Computed values

Crystal	Space group	System	Method	Remark	Result	experiment
platinum(II) fluoride (PtF₂)	P4₂/mnm, #136	-	DFT-PBEsol	-	calculated density 9.336 g/cc; average nearest-neighbor distance ⟨dNN⟩ 2.044 Å; lattice parameter a 4.716 Å; unit-cell edge length c 3.728 Å; mean Pt-site bond distance (CN = 6) 2.193 Å	-
NaGdTi2O6	I-42m	-	DFT-PBEsol	-	calculated density 5.599 g/cc; average nearest-neighbor distance ⟨dNN⟩ 2.036 Å; lattice parameter a 5.322 Å; unit-cell edge length c 7.790 Å; mean Gd-site bond distance (CN = 8) 2.494 Å	-
ordered Sc₀.₅In₀.₅N	R3̄m, #166	-	DFT-PBEsol	-	calculated density 6.582 g/cc; average nearest-neighbor distance ⟨dNN⟩ 2.261 Å	-
normal spinel magnesium gallium oxide	-	-2% equibiaxial strain in (001)	DFT-PBEsol	-	calculated density 5.253 g/cc; average nearest-neighbor distance ⟨dNN⟩ 1.966 Å; minimum first-shell distance around O 1.960 Å; maximum distance from O to its first-shell neighbors 2.022 Å; ε⊥ (normal to the (001) plane) 2.450 %	unstrained MgGa2O4 (spinel, Fd-3m): density 5.317 g/cm³ (single crystal, X-ray density)
Hf₃NbN₂	Amm2, #38	-	DFT-PBEsol	-	calculated density 12.48 g/cc; average nearest-neighbor distance ⟨dNN⟩ 2.174 Å; lattice parameter a 3.190 Å; unit cell dimension b 7.478 Å; unit-cell edge length c 7.324 Å; mean Nb-site bond distance (CN = 3) 2.167 Å	-
Ba₂CeSnO₆	P4/mmm, #123	-	DFT-PBEsol	-	calculated density 6.669 g/cc; average nearest-neighbor distance ⟨dNN⟩ 2.278 Å; lattice parameter a 6.033 Å; unit-cell edge length c 4.306 Å; mean Sn-site bond distance (CN = 6) 2.089 Å	-
zinc-blende hafnium mononitride	-	-	DFT-PBE	-	calculated density 10.71 g/cc; average nearest-neighbor distance ⟨dNN⟩ 2.132 Å; lattice parameter a 4.925 Å; shortest Hf–X distance (X any atom) 2.132 Å	HfN (Fm-3m): density 14 g/cm³ (theoretical density)
Li₂FeCoO₄	R3̄m, #166	-	DFT-PBEsol	doubtful: the cells may be in different spin or electronic states, so their differences needn't come from the stated change	calculated density 5.054 g/cc; average nearest-neighbor distance ⟨dNN⟩ 1.955 Å	-